4H-silicon carbide, P_C-V_C pair, 4H polytype, charge 0, spin 1/2, on the hexagonal site of C and the quasi-cubic site of C, about Cs symmetry, nucleus: C with 4 Si at 1.87 to 1.95 Å, 3.58 Å from the atom with the most spin, mean of 2 alike by HSE06 hybrid DFT (remark: this charge is never the stable one) → principal ¹³C hyperfine value (smallest in size) 19.2 MHz, principal ¹³C hyperfine value (middle in size) 19.5 MHz, principal ¹³C hyperfine value (largest in size) 29.0 MHz, core-polarization part of the isotropic ¹³C hyperfine coupling -3.01 MHz
cubic diamond (carbon), Cl_C, charge -2, spin 1/2, about Cs symmetry, nucleus: C with 4 C at 1.54 to 1.56 Å, 2.55 Å from the atom with the most spin, mean of 2 alike by HSE06 hybrid DFT → principal ¹³C hyperfine value (smallest in size) 10.7 MHz, principal ¹³C hyperfine value (middle in size) 11.4 MHz, principal ¹³C hyperfine value (largest in size) 14.2 MHz, core-polarization part of the isotropic ¹³C hyperfine coupling -0.69 MHz